Computed values

r²SCAN on HSE06 geometries run on baddeleyite (ZrO2), C_O–Hf_Zr center, charge +1, spin 1/2, on the O site with 3 Zr at a mean 2.09 Å, about C1 symmetry, nucleus: O with 3 Zr at 2.05 to 2.15 Å, 2.75 Å from the atom with the most spin finished: ∫(ρ↑ − ρ↓) dV over the atom's Voronoi cell = 0.031 electrons
DD-PBE0 on HSE06 geometries run on 4H-SiC [P63mc], C on Si's site next to O on C's site, 4H polytype, charge +1, spin 1/2, on the hexagonal site of C and the quasi-cubic site of Si, about Cs symmetry, nucleus: Si with 4 C at 1.88 to 1.93 Å, 3.04 Å from the atom with the most spin, mean of 2 alike finished: ∫(ρ↑ − ρ↓) dV over the atom's Voronoi cell = 0.017 electrons
HSE run on monoclinic HfO2 [#14], In_Hf–N_O center, charge +1, spin 1/2, on the O site with 3 Hf at a mean 2.08 Å, about C1 symmetry, nucleus: Hf with 7 O at 2.03 to 2.24 Å, 3.08 Å from the atom with the most spin finished: ∫(ρ↑ − ρ↓) dV over the atom's Voronoi cell = 0.010 electrons, s-projected spin magnetization within the atom's PAW sphere = 0.001 electrons, site-projected net spin of p character (PAW sphere) = 0.001 electrons, d-orbital spin population in the atom's PAW sphere = 0.007 electrons
r²SCAN on HSE06 geometries run on alpha-quartz SiO2 [P3221], B on Si's site next to interstitial K, charge +1, spin 1/2, about C1 symmetry, nucleus: Si with 4 O at 1.60 to 1.62 Å, 3.78 Å from the atom with the most spin finished: ∫(ρ↑ − ρ↓) dV over the atom's Voronoi cell = 0.000 electrons